Simulation summary

At the DD-PBE0 on HSE06 geometries level, a Cr_Si center in β-SiC (3C polytype, charge +1, spin 1/2, about D2d symmetry, nucleus: C with 4 Si at 1.88 to 1.89 Å, 3.62 Å from the atom with the most spin, mean of 4 alike) shows a carbon-13 contact hyperfine coupling of -1.02 MHz, an axial component b of the carbon-13 hyperfine tensor (A∥ = a + 2b) of 0.04 MHz and an atomic spin population (Voronoi partitioning) of -0.004 electrons.
At the HSE06 level, the Va_C–Be_C center in C [Fd-3m] (charge +1, spin 1/2, about Cs symmetry, nucleus: C with 3 C at 1.50 to 1.51 Å, 4.1 Å from the atom with the most spin) (remark: may not be the lowest state of this charge) shows a carbon-13 contact hyperfine coupling of 67.7 MHz, an axial component b of the carbon-13 hyperfine tensor (A∥ = a + 2b) of 26.9 MHz, an atomic spin population (Voronoi partitioning) of 0.245 electrons, a s-orbital spin population in the atom's PAW sphere of 0.014 electrons and a p-projected spin magnetization within the atom's PAW sphere of 0.147 electrons.